compound, space group, system, theory, remark, result
(010)-oriented BaI₄ surface, No. 2, 15.7 Å thick film, HSE06 hybrid DFT, -, calculated min. direct gap 2.329 eV
Sc₅Se₄S, No. 71, -, r2SCAN meta-GGA, -, unit cell dimension a 3.819 angstrom; lattice parameter b 5.412 angstrom; lattice constant c 19.18 angstrom
Sb₂SSeTe, No. 6, -, TASK, -, calculated band gap 0.7 eV
CaLaAl2Si2, P-3m1, "Hf substituting for Ca, 1 in 4", r²SCAN+D3(BJ), -, ΔE_sub 0.7 eV
CaNbIr₂Zn, No. 22, -, PBEsol+SOC, -, mean atomic volume 19 Å3/atom
(100)-oriented MgZn₂SSe₂ surface, No. 119, 7.9 Å thick film, r²SCAN-L, -, ionization potential (IP) 6.1 eV
AuCu₂Ag, No. 123, -, MACE-MPA-0 (machine-learned potential), doubtful: the cell and its end members may not have kept one structure, energy relative to the composition-weighted average of AuCu₃ and AuAg₃ in their Pm-3m forms 50.80 meV/atom
α-PbO2, Pbcn, "Pt substituting for Pb, 1 in 8", HSE06 hybrid DFT, doubtful: it includes the strain energy of another functional's geometry, ΔE_sub 1.2 eV